{"formula": "beta-Si3N4", "sg": "P63/m", "case": "Ge on Si's site next to a vacancy of Si, charge -1, spin 1/2, about C1 symmetry, nucleus: N with 2 Si at 1.69 Å, with the most spin", "xc": "hybrid DFT (HSE06)", "¹⁴N Fermi contact hyperfine constant [MHz]": 32.9, "dipolar hyperfine coupling T of ¹⁴N (A∥ = A_iso + 2T) [MHz]": 36.8, "¹⁴N NQCC [MHz]": 5.47, "EFG asymmetry parameter η": 0.61, "spin-up minus spin-down electron count in the atom's Voronoi cell [electrons]": 0.795, "PAW-sphere s spin population of the atom [electrons]": 0.022}
{"formula": "wurtzite GaN", "sg": "P63mc", "case": "F on N's site next to a vacancy of Ga, charge +2, spin 3/2, about Cs symmetry, nucleus: N with 3 Ga at 1.93 to 1.94 Å, with the most spin, mean of 3 alike", "xc": "PBEsol on HSE06 geometries", "remark": "a state with opposed spins is lower; the ground state is unsure", "¹⁴N Fermi contact hyperfine constant [MHz]": 7.70, "dipolar hyperfine coupling T of ¹⁴N (A∥ = A_iso + 2T) [MHz]": 10.1, "¹⁴N NQCC [MHz]": 2.84, "spin-up minus spin-down electron count in the atom's Voronoi cell [electrons]": 0.698}